Computed values

At the r2SCAN level, KInCl3F (space group #182) shows a density of 2.49 g/cm³ and a cohesive energy of 3.33 eV/atom.